amorphous InGaZnO4 with a low mass density of 5.24 g cm⁻³, O atom (bonded to 2 In and 1 Zn; 2.83 Å from the defect) at interstitial H (charge -1; as H on metal; nearest metals In at 1.8 Å, Zn at 2.0 Å, Zn at 2.4 Å, Zn at 2.5 Å and In at 3.2 Å)
functional: r²SCAN
remark: such values missed their lab check; a learned potential made the glass; usually not the lowest form at this charge
¹⁷O quadrupolar coupling constant C_Q: 4.61 MHz
asymmetry ηQ of the quadrupole coupling tensor: 0.80

amorphous indium gallium zinc oxide with an atomic ratio of In:Ga:Zn = 5:1:6, Zn atom (bonded to 4 O; 3.28 Å from the defect) at interstitial H (charge -1; as H on metal; nearest metals In at 1.9 Å, Zn at 1.9 Å, Zn at 2.4 Å, In at 2.5 Å and Ga at 3.2 Å)
functional: r²SCAN
remark: not checked against measurements; a learned potential made the glass; usually not the lowest form at this charge; without the cell's charged background, about 0.2 eV higher per unit of positive charge; with the core hole its sign may differ
Zn 1s XPS binding energy shift (initial-state approximation) referenced to the mean of all Zn sites in the defect-free film: -0.29 eV
initial-state ΔBE(Zn 1s) vs. the same atom without the defect: -0.11 eV

reaction Al(dmap)(CH3)* → Al(CH3)* + dmap* on Al/Ni-terminated NiAl(110), dmap: 1-dimethylamino-2-propoxide
functional: harmonic transition-state theory on rev-vdW-DF2
remark: this method missed its lab check on barriers; no saddle was found on the path
log10 of the forward rate coefficient in s⁻¹ at 200 °C: 4.7
log10 of the forward rate coefficient in s⁻¹ at 300 °C: 6.4
log10 of the forward rate coefficient in s⁻¹ at 400 °C: 7.7
log10 of the reverse rate constant in s⁻¹ at 300 °C, per site at unit coverages: 11.8

the aqueous equilibrium [TiOCl2(OH)2]²⁻ + Cl⁻ + H⁺ ⇌ [TiOCl3(OH)]²⁻ + H2O
functional: PBE0-D3(BJ)/SMD//B3LYP-D4 with no outer waters and a literature proton hydration energy
remark: not checked against measurements, and ωB97M-V/SMD's mean absolute error on binding constants is 8.1 log units
log K at 25 °C: 11.9

amorphous Ta2O5, one N2 molecule, at one cell's lowest site, centred 2.61 Å from the nearest atom of the undisturbed glass, closest contact N to O 2.59 Å, at rest
functional: r2SCAN+rVV10
remark: a learned potential made the glass
ω_harm of the guest (highest mode, fixed host): 2500 cm-1
2nd highest harmonic normal-mode frequency of the gas species with the glass network fixed: 230 cm-1
3rd highest harmonic frequency from the guest-only partial Hessian: 220 cm-1
4th highest harmonic normal-mode frequency of the gas species with the glass network fixed: 170 cm-1
5th highest harmonic normal-mode frequency of the gas species with the glass network fixed: 130 cm-1
6th highest harmonic normal-mode frequency of the gas species with the glass network fixed: 90 cm-1

Cl interstitial in amorphous In-Ga-Zn-O (In:Ga:Zn = 1:2:1), site where it relaxes to chloride at q = -1, with a Cl–Zn bond of 2.30 Å and a Cl–In bond of 2.94 Å, Fermi level at the CBM, referenced to ½Cl2
functional: HSE06 (relaxed in HSE06)
remark: a learned potential made the glass; not checked against measurements; one site in one model
defect formation energy, q = -1: -0.04 eV

reaction H2O2 + Sb(OH)2(OSb(OH)2) → Sb(OH)2(OOH) + Sb(OH)3 in aqueous solution, solutes in molecular (undissociated) form, 1 M in pure water, implicit solvation only
functional: DLPNO-CCSD(T)/CBS//B3LYP-D4 plus ωB97M-V/SMD solvation
remark: checked against only a few measurements
Gibbs free energy of reaction at 25 °C: 4.2 kJ/mol

4H-SiC with SiO2 films on its polar faces, Si atom (bonded to 4 C at 1.80 to 1.87 Å; bonded to the added C; 3.5 Å into the 4H-SiC from the interface at the C face (000-1) of 4H-SiC) at interstitial C (charge +1; spin moment 1 μB; 5.3 Å into the 4H-SiC from the interface at the C face (000-1) of 4H-SiC) in a stack
functional: PBEsol ΔSCF on HSE06 geometries
remark: atoms' shifts narrowly missed their lab check; one small model of the interface; the frozen core made Si's shifts 12% too large in test molecules
Si 2p ΔBE, initial-state part (with defect minus without, same atom): 0.31 eV
final-state component of the Si 2p CLS vs. the same atom in the defect-free cell: -0.05 eV

baddeleyite-type HfO2, W_{Hf}, spin-polarized, total moment 2 μB at charge state -2 and 1 μB at charge state -3, not the lowest-energy structure but a metastable one at charge state -3
functional: HISS
remark: one charge is never the lowest (negative U); the same atoms are lower as another defect; the host also self-traps holes; such values missed their lab check
Eem for hole capture at q = -3 (vertical, if radiative): 5.38 eV

F on O's site in amorphous In-Ga oxide (In:Ga = 1:5), at an O site originally bonded to Ga at 1.85 Å, Ga at 1.87 Å, Ga at 1.95 Å, Fermi level at the conduction band minimum, against ½F2 and ½O2
functional: HSE
remark: a learned potential made the glass; not checked against measurements; one site in one model; may include the glass's own relaxation; the ion has left its site, so it's more like an interstitial near a neutral vacancy
defect formation energy, q = -1: 0.46 eV

α-Al2O3 (R-3c), Bi on Al's site, in its lowest form at each charge
functional: r²SCAN
remark: not checked against measurements
V_rel (q = 0): 17.1 Å^3
dE_f/dε for biaxial strain in the (001) plane, tension positive, q = 0: -553 meV/%
slope of defect formation energy vs. axial tensile strain, uniaxial stress in the [100] direction, q = 0: -195 meV/%

MoSi2 (I4/mmm), vacancy-assisted Cu migration, substituting for Mo, as a complex with a vacant Mo site
functional: PBEsol on r2SCAN geometries
remark: not checked against measurements; an upper bound; activation energies built on it missed their lab check
migration barrier within the (001) plane: 6.23 eV
upper bound on the barrier to 3D long-range migration, Em: 6.79 eV
peak energy of the highest impurity–vacancy exchange step, measured from the most strongly bound impurity–vacancy pair: 2.50 eV